First-principles data

formula, space group, functional, extinction ratio of the wire-grid polariser at a wavelength of 365 nm [dB], pass-axis transmittance of the wire grid at 365 nm [%]
kagome CoSn, -, "Meep, on r2SCAN", 33.7, 64
IrCu, No. 166, "Meep, on r2SCAN", 28.2, 69